Simulation summary

According to DFT (PBEsol), LaYPt2 (Amm2, no. 38) has a volume per atom of 22.9 Å³/atom.